DFT results

formula, symmetry, theory, result
Cu8Au4In, Pmm2, r2SCAN, Bader volume averaged over Cu sites 12.1 Å^3; Bader volume averaged over Au sites 18.7 Å^3; Bader volume averaged over In sites 20.3 Å^3
LaNi2SbAs, P4/nmm, r2SCAN, Bader volume averaged over La sites 21.2 Å^3; Bader volume averaged over Ni sites 14.3 Å^3; Bader volume averaged over Sb sites 24.6 Å^3; Bader volume averaged over As sites 19.2 Å^3
Th3Bi2N2, C2/m, r2SCAN+rVV10, Bader volume averaged over Th sites 22.4 Å^3; Bader volume averaged over Bi sites 40.2 Å^3; Bader volume averaged over N sites 14.8 Å^3
CsAg2ClF2, P21/m, r2SCAN+rVV10, Bader volume averaged over Cs sites 35.4 Å^3; Bader volume averaged over Ag sites 19.5 Å^3; Bader volume averaged over Cl sites 28.8 Å^3; Bader volume averaged over F sites 16.2 Å^3